Calculated properties

Calculations on the (10-10) surface of ScZrIn in P63/mmc (8.6 Å film) with DFT (r2SCAN) (remark: doubtful: the cells may differ in a second way, such as a distortion that only some of them made, so their differences needn't come from the stated change) yield a mean density of states in a window of roughly ±0.2 eV centred on EF of 1.109 states/eV per atom.
With DFT (PBEsol), we obtain for Bi substituting for Ir in NiAs-type IrSn (16.7% Bi) a mean density of states in a window of roughly ±0.4 eV centred on EF of 0.515 states/eV per atom.